Computed values

r²SCAN gives B substituting for C (site 2 of 7) in SnSi6C7 [R3m] (4.76% B) (remark: doubtful) a total magnetization of the cell of 0.120 Bohr magnetons and a highest spin moment of any atom of 0.024 Bohr magnetons. r²SCAN predicts that N substituting for O (next to 1 V) in TaVO5 [P21/m] (5% N) has a total magnetization of the cell of 1 Bohr magnetons and a highest spin moment of any atom of 0.511 Bohr magnetons. GGA-PBE gives Ge substituting for B in calcite-type AlBO3 [R-3c] (1 in 8) a total magnetization of the cell of 1 Bohr magnetons and a highest spin moment of any atom of 0.372 Bohr magnetons. WC predicts that a V_Mg× center in MgZnO₂ [R-3m, no. 166] (supercell size: 32 atoms) has a total magnetization of the cell of 1.992 Bohr magnetons and a highest spin moment of any atom of 0.209 Bohr magnetons. GGA-PBE predicts that a neutral In vacancy (site 3 of 4) in In2GaN3 [P3m1] (36-atom cell) has a total magnetization of the cell of 2.993 Bohr magnetons and a highest spin moment of any atom of 0.486 Bohr magnetons. GGA-PBEsol gives a Hᵢ× center in KNa₄Cl₅ [Immm, no. 71] (supercell size: 30 atoms) a total magnetization of the cell of 1 Bohr magnetons. GGA-PBEsol gives a neutral Al-on-P antisite (site 1 of 2) in Al2AsP [P3m1] (32-atom cell) (remark: doubtful: the moment doesn't fit the electron count, so bands are partly filled on this k-mesh) a total magnetization of the cell of 0.624 Bohr magnetons and a highest spin moment of any atom of 0.262 Bohr magnetons. GGA-PBEsol predicts that a V_In× center in w-InN (supercell size: 36 atoms) has a total magnetization of the cell of 2.906 Bohr magnetons and a highest spin moment of any atom of 0.524 Bohr magnetons. GGA-PBE gives a neutral Te vacancy (6-fold site) in a sheet of Sb2Te3 (35-atom cell) (remark: doubtful: the moment doesn't fit the electron count, so bands are partly filled on this k-mesh) a total magnetization of the cell of 1.498 Bohr magnetons and a highest spin moment of any atom of 0.057 Bohr magnetons. PBE+D3(BJ) gives a P_S center in 1T-SnS₂ (5.56% P-doped, under -1.6% (0001) epitaxial strain) a total magnetization of the cell of 1 Bohr magnetons and a highest spin moment of any atom of 0.269 Bohr magnetons. GGA-PBE predicts that a N_O center (site 2 of 3) in Li₂PdP₂O₇ [Imma, no. 74] (on 1 of 14 sublattice sites) (remark: doubtful) has a total magnetization of the cell of 0.333 Bohr magnetons and a highest spin moment of any atom of 0.101 Bohr magnetons. rSCAN predicts that a Ni_Zr× center in Zr₃Ni₃Sb₄ [I-43d, no. 220] (supercell size: 40 atoms) (remark: doubtful: the moment doesn't fit the electron count, so bands are partly filled on this k-mesh) has a total magnetization of the cell of 0.753 Bohr magnetons and a highest spin moment of any atom of 0.570 Bohr magnetons. r²SCAN predicts that a Bi_Ge center in GeSiO₄ [C222₁, no. 20] (on 1 of 4 sublattice sites) has a total magnetization of the cell of 1 Bohr magnetons and a highest spin moment of any atom of 0.260 Bohr magnetons. GGA-PBEsol gives a V_Si× center (site 3 of 5) in Si₅GeN₈ [Pm, no. 6] (supercell size: 28 atoms) (remark: doubtful: the moment doesn't fit the electron count, so bands are partly filled on this k-mesh) a total magnetization of the cell of 3.828 Bohr magnetons and a highest spin moment of any atom of 0.630 Bohr magnetons. LAK gives a Si_N center (next to 1 Ga and 3 In) in InGaN₂ [P3m1, no. 156] (ε_biaxial = +0.75%, strain plane (0001) in the ordered-cell basis, doping level 1/18) a total magnetization of the cell of 1 Bohr magnetons and a highest spin moment of any atom of 0.193 Bohr magnetons. DFT-LDA gives a Pb_Li center (next to 4 Bi and 4 Li) in cubic Li₃Bi (on 1 of 24 sublattice sites) (remark: doubtful) a total magnetization of the cell of 0.232 Bohr magnetons and a highest spin moment of any atom of 0.006 Bohr magnetons.